Computed values

Calculations on Zr incorporated on the Al sublattice next to C incorporated on the O sublattice (Zr_Al–C_O) in sapphire (alumina) (charge 0, spin 1/2, about C1 symmetry, nucleus: Al with 5 O at 1.87 to 2.05 Å and 1 C at 1.92 Å, 1.92 Å from the atom with the most spin) with r2SCAN on HSE06 geometries yield an aluminum-27 nuclear quadrupole coupling eQV_zz/h of -12.4 MHz and a N↑ − N↓ in the atom's Voronoi cell of 0.002 electrons.
Calculations on Ga on Al's site next to interstitial N in wurtzite AlN (P63mc) (charge +1, spin 1, about Cs symmetry, nucleus: Al with 4 N at 1.84 to 1.88 Å, 2.62 Å from the atom with the most spin, mean of 2 alike) with PBEsol on HSE06 geometries yield an aluminum-27 nuclear quadrupole coupling eQV_zz/h of 12.3 MHz and a N↑ − N↓ in the atom's Voronoi cell of 0.032 electrons.